Within PBEsol, a K dopant on a Na site (K_Na) in NaLiTaNbO6 in No. 146 (1 in 4) is found to have a calculated largest gap near E_F of 2.971 eV and a calculated gap between the highest occupied and lowest unoccupied levels of 2.971 eV.
Within PET-OMAD-S (machine-learned potential), LaNiSi in No. 109 is found to have a V/N of 19.7 A^3/atom.